DFT results

Within GGA-PBE, a TiW(001) slab (P21/m) (10.3 Å thin film) is found to have a N(E) within ~0.2 eV of EF of 1.375 states/eV per atom.